O at an interstitial site of the asymmetric (1 -5 5)/(-7 -1 1) grain boundary (Σ17, 61.9°) in fluorite CoSi$_{2}$, site at rank 41 of 77 in descending stability according to a machine-learned interatomic potential, solute atoms per area 0.99 nm⁻² by r2SCAN (remark: not checked against measurements; may depend on the cell's size) => energy change on segregation from the most stable site in bulk CoSi$_{2}$ (negative for binding) 0.22 eV